zincblende Si0.5Ge0.5 by GGA-PBEsol -> energy relative to the Pmma phase 8.22 meV/atom